AgAu$_{3}$Sc$_{2}$ in P4mm, no. 99, (110) facet, slab thickness = 7.4 Å by HSEsol -> calculated energy band gap 0.00 eV